Calculated properties

rhombohedral CaSn2As2 (calcium tin arsenide) (R-3m); r2SCAN+rVV10; ε2^inter(3 eV) 29; ε2^inter(5 eV) 7.2
Ru5Pt (P-62m); r2SCAN meta-GGA; 4d orbital population per Ru atom (occupied states) 7.1; occupied Ru 4d band center relative to the Fermi level -3.30 eV; 5d orbital population per Pt atom (occupied states) 8.7; occupied Pt 5d band center relative to the Fermi level -4.68 eV
tetragonal actinium oxybromide (AcOBr) (P4/nmm); r2SCAN meta-GGA; E(VB) − E(VB−1) 0.00 eV
orthorhombic Pd2RhGe (palladium rhodium germanide) (Fmmm); r2SCAN meta-GGA; B0 185 GPa
trigonal Ni2ZnGa2 intermetallic (P-3m1); r2SCAN meta-GGA; shear elastic modulus 66.2 GPa; modulus of elasticity 172 GPa; negative ratio of transverse to axial strain 0.30; ρ 7.93 g/cc; modulus of hydrostatic compression 140 GPa; universal anisotropy index (5G_V/GR + KV/KR − 6) 0.43
tetragonal BaCu5ZnP2 (barium copper zinc phosphide) (P4/mmm); r2SCAN meta-GGA; wavelength of the dip in R(λ) 510 nm; reflectance at the local minimum of the reflection spectrum 35 %
cubic Rh5Cu5B2 (rhodium copper boride) (F-43m); r2SCAN meta-GGA; DOS at the Fermi level 0.48 per eV per atom
monoclinic Tl2PbZrS4 (thallium lead zirconium sulfide) (C2/c); r2SCAN+rVV10; average electron effective mass 0.35 m0
Sc3Ru3SiP2 (P-62m); r2SCAN meta-GGA; elastic constant C11 334 GPa; elastic constant C12 108 GPa; elastic constant C13 114 GPa; elastic constant C33 294 GPa; elastic constant C44 106 GPa
NaTlCrO4 (P21/m); r2SCAN meta-GGA; electron m* (∥ b) 3.4 m0; effective mass of electrons at an angle of 2° to the crystallographic a axis 4.5 m0; electron mass 2° off the ab-plane normal 11 m0
monoclinic C9H12N2O (P21); HSE06 hybrid DFT; calculated Eg^dir 3.80 eV; calculated band gap with SOC 3.80 eV
rhombohedral Sc2CuZn16 intermetallic (R3m); r2SCAN meta-GGA; unscreened plasma energy of the conduction electrons 3.99 eV; energy of the lowest-lying plasmon 12.75 eV; solar-weighted absorptance of an optically thick sample 36 %; visible light transmittance of a 10 nm film 19 %; bandwidth of hyperbolic dispersion 0.00 eV; average imaginary part of the interband relative permittivity (800–2500 nm) 48
orthorhombic Na2AuSb (sodium gold antimonide) (Cmcm), antimony-121 Mössbauer spectra; r2SCAN+rVV10; Sb isomer shift δ (vs. InSb) 0.83 mm/s; Sb quadrupole coupling constant 5.95 mm/s; EFG tensor eigenvalue Vzz for Sb -13.6 ×10²¹ V/m²; EFG asymmetry parameter η at the Sb site 0.30
YVRu2 (P4/mmm); r2SCAN meta-GGA; ρλ product along the least favorable axis 14.4 ×10⁻¹⁶ Ω m²; charge-current spin polarization Pj 2 %
Mn3FeN4 (I-42m); r2SCAN meta-GGA; EFG tensor eigenvalue Vzz for Fe 0.18 ×10²¹ V/m²; EFG asymmetry parameter η at the Fe site 0.00; EFG tensor eigenvalue Vzz for N -1.22 ×10²¹ V/m²; EFG asymmetry parameter η at the N site 0.06; absolute value of eQV_zz/h at the nitrogen nucleus 0.605 MHz; highest NQR transition frequency for N 0.463 MHz
Ba2CuSi2O7 (P-421m); r2SCAN meta-GGA; shear elastic modulus 43.0 GPa; modulus of elasticity 112 GPa; negative ratio of transverse to axial strain 0.30; ρ 4.59 g/cc; modulus of hydrostatic compression 91.7 GPa; universal anisotropy index (5G_V/GR + KV/KR − 6) 0.18
C7H10N2O2 (P-1); r2SCAN+rVV10; E_hull 230 meV/atom; crystal binding energy relative to isolated atoms 4.63 eV per atom; ρ 1.39 g/cc
monoclinic ordered Zr0.5Ti0.5Au3 (C2/m); r2SCAN meta-GGA; unscreened plasma frequency 3.51 eV; rms electron group velocity at EF 4.41 ×10⁵ m/s; resistivity–mean free path product (ρλ) 19.3 ×10⁻¹⁶ Ω m²; lowest plasma frequency ωp 3.00 eV; maximum plasma energy ħω_p 3.79 eV; ρ × λ (best axis) 17.5 ×10⁻¹⁶ Ω m²
tetragonal Bi2 C1 Sc2 Y2 (I4/mmm); r2SCAN meta-GGA; μ_Y 0.11 μ_B; μ_Sc 0.19 μ_B; μ_C -0.05 μ_B; μ_Bi -0.03 μ_B
K3Tl3ZrO8 (R-3m); r2SCAN meta-GGA; average Bader volume of K 18.9 Å^3; average Bader volume of Tl 16.6 Å^3; average Bader volume of Zr 10.2 Å^3; average Bader volume of O 15.5 Å^3
Sc4Bi2SbSe (P2/m); r2SCAN+rVV10; ε2^inter(3 eV) 13; ε2^inter(5 eV) 7.8
monoclinic RbSrNbO4 (rubidium strontium niobium oxide) (P21/m); r2SCAN meta-GGA; ΔEf -2.80 eV per atom
orthorhombic HfFe6Zn6 intermetallic (Immm); r2SCAN meta-GGA; DOS(EF) (with SOC) 0.51 per eV per atom; cohesion energy calculated with SO coupling 3.27 eV per atom
Ca2Ni4AlP3 (P-4m2); r2SCAN meta-GGA; reflectivity (450 nm) 35 %; reflectivity (550 nm) 44 %; reflectivity (633 nm) 52 %; reflectivity (650 nm) 52 %